At the HSE06 with spin–orbit coupling level, electrons in Cd5(BO3)3F (Cm) shows a highest power factor over relaxation time (300 K) of 2.6 ×10¹⁰ W/(m K² s), a highest power factor over relaxation time (600 K) of 7.3 ×10¹⁰ W/(m K² s) and a highest power factor over relaxation time (900 K) of 13 ×10¹⁰ W/(m K² s).
According to HSE06 with spin–orbit coupling, p-type conduction in orthorhombic BaSi₂ has a highest power factor over relaxation time (300 K) of 5.6 ×10¹⁰ W/(m K² s), a highest power factor over relaxation time (600 K) of 14 ×10¹⁰ W/(m K² s) and a highest power factor over relaxation time (900 K) of 19 ×10¹⁰ W/(m K² s).
According to HSE06 with spin–orbit coupling, holes in Ag2Ga2Te3S (C2) has a highest power factor over relaxation time (with a coefficient of at least 100 microvolt per K, 300 K) of 4.2 ×10¹⁰ W/(m K² s) and a highest power factor over relaxation time (with a coefficient of at least 100 microvolt per K, 600 K) of 21 ×10¹⁰ W/(m K² s).
At the HSE06 with spin–orbit coupling level, p-type conduction in CuGa₂AsTe₂ (#119) shows a highest power factor over relaxation time (with a coefficient of at least 100 microvolt per K, 300 K) of 5.0 ×10¹⁰ W/(m K² s), a highest power factor over relaxation time (with a coefficient of at least 100 microvolt per K, 600 K) of 18 ×10¹⁰ W/(m K² s) and a highest power factor over relaxation time (with a coefficient of at least 100 microvolt per K, 900 K) of 40 ×10¹⁰ W/(m K² s).